Task: estimate the r2SCAN meta-GGA result for CoNiPt2 intermetallic (P4/mmm).
Answer: density 15.95 g/cm³, energy above competing phases 7 meV/atom, cohesive energy 5.32 eV/atom and states at Fermi level 0.99 per eV per atom

Task: estimate the r2SCAN meta-GGA result for hexacelsian (barium aluminosilicate) (P-3).
Answer: density 3.28 g/cm³, energy above competing phases -46 meV/atom and cohesive energy 6.45 eV/atom
When BaAl2Si2O8 (celsian, C2/c) is measured, the density is 3.4 g/cm³ (from cell volume).

Q: What does r2SCAN+rVV10 give for mitrofanovite Pt3Te4?
A: The density is 10.94 g/cm³, the energy above competing phases is -6 meV/atom, the cohesive energy is 4.42 eV/atom and the states at Fermi level is 0.29 per eV per atom.

Task: estimate the r2SCAN+rVV10 result for Li3Ag3Sn (P63/m).
Answer: density 6.49 g/cm³, energy above competing phases 27 meV/atom, cohesive energy 2.78 eV/atom and states at Fermi level 0.28 per eV per atom

Q: What does r2SCAN meta-GGA give for Ga2GeO6H2 (Pna21)?
A: The density is 5.13 g/cm³, the energy above competing phases is 20 meV/atom and the cohesive energy is 4.57 eV/atom.

Task: estimate the r2SCAN meta-GGA result for copper indium aluminum sulfide (Cu2InAlS4) (I-42m).
Answer: density 4.19 g/cm³, energy above competing phases 4 meV/atom and cohesive energy 4.00 eV/atom

Q: What does r2SCAN meta-GGA give for nickel silicide (NiSi3) (P21/m)?
A: The density is 4.25 g/cm³, the energy above competing phases is 128 meV/atom, the cohesive energy is 4.79 eV/atom and the states at Fermi level is 0.28 per eV per atom.

Q: What does r2SCAN meta-GGA give for lithium hafnium zirconium nitride (Li6HfZr2N6) (P-31m)?
A: The density is 5.37 g/cm³, the energy above competing phases is 1 meV/atom and the cohesive energy is 5.06 eV/atom.

Q: What does r2SCAN+rVV10 give for Sb2Se2S (Pnma)?
A: The density is 5.45 g/cm³, the energy above competing phases is 5 meV/atom and the cohesive energy is 3.09 eV/atom.

Q: What does r2SCAN meta-GGA give for CuAsSe (Pnma)?
A: The density is 5.62 g/cm³, the energy above competing phases is -33 meV/atom and the cohesive energy is 3.27 eV/atom.
Measurements on CuAsSe (Pbcn) find a density of 5.5 g/cm³ (single crystal, measured density).

Q: What does r2SCANh give for platinum tin technetium sulfide (Pt7Sn8TcS8) (P1)?
A: The density is 9.49 g/cm³ and the energy above competing phases is 63 meV/atom.

Task: estimate the r2SCAN meta-GGA result for Er2GaS (Cmcm).
Answer: density 8.43 g/cm³, energy above competing phases 1 meV/atom and states at Fermi level 0.36 per eV per atom